DFT results

According to vdW-DF2, the PtRhW (110) surface (I4mm, No. 107) (3.9 Å slab) has a vacuum work function of 5.28 eV.

At the r2SCAN+rVV10 level, the La6NO5 (010) surface (C2/m, No. 12) (10.9 Å slab) shows a vacuum work function of 2.90 eV.

According to DFT (LDA), the ZnNi2V (110) surface (P4/mmm, No. 123) (3.6 Å slab) has a vacuum work function of 4.74 eV.

According to DFT-r2SCAN, the AlGa2CuSr (100) surface (I-4m2, No. 119) (6.3 Å slab) has a vacuum work function of 3.52 eV.

According to HISS, the GaHf6P2 (10-10) surface (P-62m, No. 189) (18.5 Å slab) has a vacuum work function of 3.68 eV.

At the r2SCAN+rVV10 level, the Pd7Cr3 (100) surface (C2/m, No. 12) (13.5 Å slab) (remark: not the ground state) shows a vacuum work function of 4.31 eV.

According to DFT-r2SCAN, the (100) surface of Au2Cu2Sn (P4/mbm) (10.4 Å film) has a vacuum work function of 4.63 eV.

At the BEEF-vdW level, the L21 AlCo2Mn (110) surface (6.0 Å slab) shows a vacuum work function of 4.85 eV.

According to DFT-r2SCAN, the RhLaBa2O6 (110) surface (Fm-3m, No. 225) (9.0 Å slab) has a vacuum work function of 4.09 eV.

At the DFT-PBEsol level, the (11-20) surface of TiMoAlC (P63mc) (4.5 Å film) shows a vacuum work function of 3.38 eV.

According to DFT-r2SCAN, the YBa2S3 (10-10) surface (P-3m1, No. 164) (14.4 Å slab) has a vacuum work function of 2.39 eV.

According to DFT-PBEsol, the ScLa4Mg3 (110) surface (P4/mmm, No. 123) (13.7 Å slab) (remark: doubtful: the cells may differ in a second way, such as a distortion that only some of them made, so their differences needn't come from the stated change) has a vacuum work function of 3.15 eV.

At the DFT-PBEsol level, the InAgAuPd (100) surface (I-4m2, No. 119) (6.2 Å slab) shows a vacuum work function of 4.55 eV.

At the DFT-r2SCAN level, the (100) surface of La3Mn2N5 (Immm) (7.2 Å film) (remark: not the ground state; doubtful) shows a vacuum work function of 2.67 eV.

According to HSEsol, the YLa4Mg3 (110) surface (P4/mmm, No. 123) (10.9 Å slab) has a vacuum work function of 2.96 eV.

According to DFT-PBEsol, the AuNb (110) surface (P4/mmm, No. 123) (10.0 Å slab) has a vacuum work function of 4.40 eV.

At the DFT-PBEsol level, the AgPtY2 (110) surface (P4/mmm, No. 123) (7.4 Å slab) shows a vacuum work function of 3.27 eV.

According to DFT-HSE06, the SnV (10-11) surface (P6/mmm, No. 191) (7.6 Å slab) has a vacuum work function of 4.36 eV.

According to DFT (LDA), the heazlewoodite-type Ni3Se2 (10-10) surface (10.3 Å slab) has a vacuum work function of 5.22 eV.

At the DFT-PBEsol level, a (110)-oriented slab of Al2Pd (~15 Å thick) shows a vacuum work function of 4.52 eV.

At the DFT-HSE06 level, the In (001) surface (P4132, No. 213) (4.0 Å slab) shows a vacuum work function of 4.13 eV. In experiments on In (I4/mmm), the work function is 4.1 eV.

At the DFT-PBEsol level, the (11-20) surface of MgLaPd4In2 (R-3m) (4.5 Å film) shows a vacuum work function of 3.39 eV.

At the DFT-HSE06 level, the Ni5Ru4V4 (100) surface (I4/m, No. 87) (13.8 Å slab) shows a vacuum work function of 4.21 eV.

At the DFT-r2SCAN level, a sheet of Hf2TaS3Se3 (remark: doubtful) shows a vacuum work function of 5.01 eV.